Computed values

pristine TiN(100) compared to amorphous Si3N4 bearing NH2 (4.3 nm⁻²) and NH (4.3 nm⁻²), initial uptake of tricarbonyl(1,3-cyclohexadiene)ruthenium after the inhibitor acetylacetone (enol) (100 Pa; a layer with a one-molecule gap in each cell wherever it stays), partial pressure of the precursor: 10 Pa / transition-state theory on optB88-vdW//r2SCAN+rVV10 (no better than guessing on published processes) (remark: r2SCAN+rVV10 missed its lab check on sticking probabilities; first steps on ideal surfaces, not a film's selectivity; one patch of a glass that a learned potential made; the slab has a lower form; this approach missed its lab check on selectivity; uptake on TiN(100) may be too low) / orders of magnitude in uptake-rate ratio, TiN(100) over Si3N4, at 150 °C -8.1 / orders of magnitude in uptake-rate ratio, TiN(100) over Si3N4, at 250 °C -6.7 / orders of magnitude in uptake-rate ratio, TiN(100) over Si3N4, at 350 °C -5.8